Calculated properties

Compound & Case & Theory & Remark & Atomic s spin population ρ_s in the PAW sphere [electrons] & on-site p spin magnetisation within the PAW radius [electrons] & n_d↑ − n_d↓ in the atom's PAW sphere [electrons] \\
\hline
amorphous InGaZnO4 (cooled at 270 K/ps) & In atom (neighbours O at 2.03, 2.18, 2.19, 2.20, 2.23 and 2.28 Å; nearest metal Ga at 3.11 Å; 4.41 Å from the defect) at an O vacancy with one H 3.7 Å away (charge 0; as H on metal; the missing O was bonded to 2 In and 1 Ga; the metals nearest to the vacant site are In at 2.0 Å, Zn at 2.2 Å, Zn at 2.6 Å, Zn at 2.7 Å and Ga at 2.9 Å) & HSE06 on r²SCAN geometries & a learned potential made the glass; it may ionize in a larger cell & 0.004 & 0.002 & 0.001 \\